According to the learned potential PET-MAD (on structures that it relaxed and DFT didn't), Chevrel-phase CuMo₃S₄ (P1̄, No. 2) (ion: Cu, by: vacancy) has a MLIP energy barrier for copper migration via the vacancy mechanism of 0.25 eV and an activation energy for copper migration in all three dimensions by the vacancy mechanism, from a machine-learned interatomic potential of 0.31 eV.